Calculated properties

- InAlNSb (R3m): DFT (PBE) calculated electronic band gap 0.00 eV